First-principles data

| formula | symmetry | functional | remark | result | experiment |
|---|---|---|---|---|---|
| tetragonal zirconium oxysulfide | P4/nmm | DD-r2SCANH with spin-orbit coupling | - | computed band-gap energy 1.7 eV | - |
| NaY2AgSe4 | P2/m | r2SCAN+rVV10 | without LO-TO splitting | maximum zone-center phonon frequency (no LO-TO splitting) 221 cm-1 | - |
| Ba2HfS4 | I4/mmm | r2SCAN+rVV10 | or more | electron effective mass in the heaviest direction 50 m0 | - |
| β-PtO2 | Pnnm | r²SCAN | - | formation enthalpy -0.6 eV atom⁻¹ | PtO2 (phase not stated): formation enthalpy -133.3 kJ/mol |
| Ca3H(BH4)2As | P21 | HSE06 | - | computed smallest direct gap 2.57 eV | - |
| NbNS | Pmmn | r2SCAN+D4 | - | conduction-band density of states effective mass 1.59 m0; minimum energy separation to the next conduction band for states near the CBM 0.16 eV; electron effective mass in the lightest direction 0.19 m0; energy of the next band above the CBM at the same k-point, relative to the CBM 0.25 eV; hole DOS mass 0.38 m0; minimum VB1–VB2 splitting over states near the VBM 0.26 eV | - |
| E-type terbium disilicate | Pnma | r2SCAN, of the electrons alone, at long wavelengths | - | optical refractive index 1.772; birefringence 0.015 | - |
| Na21Ba5B24 | P4/mmm | r²SCAN | - | net magnetic moment μ 0.0 Bohr magnetons per atom | - |